{"compound": "(100)-oriented YRuSn3 surface", "space_group": "No. 107", "system": "7.0 Å film", "method": "PBEsol", "remark": "doubtful: the cell's symmetry or starting geometry may have kept it from a lower structure", "electronic density of states near the Fermi level (within about 0.2 eV) [states/eV per atom]": 0.722}
{"compound": "AgAu7CuSn2", "space_group": "No. 8", "method": "PET-OMat-S (machine-learned potential)", "polycrystalline shear modulus in the Voigt-Reuss-Hill approximation [GPa]": 15.03, "Hill Young's modulus E_H [GPa]": 42.78, "highest zone-center phonon frequency of the computed cell [cm^-1]": 167.9, "Poisson's ratio ν_H in the Hill approximation": 0.423, "polycrystalline longitudinal sound velocity [km s⁻¹]": 2.836, "polycrystalline transverse sound velocity [km s⁻¹]": 1.036}